Calculated properties

formula & case & theory & remark & segregation energy from substitutional solution in bulk copper (negative when the solute is bound) [eV] \\
\hline
Au solute atom at the Σ3 (112) symmetric tilt grain boundary about [1$\bar{1}$0] in fcc Cu & substitutional at the most compressed Cu site, one solute per 0.63 nm² & r2SCAN & this method missed its lab check & 0.21 \\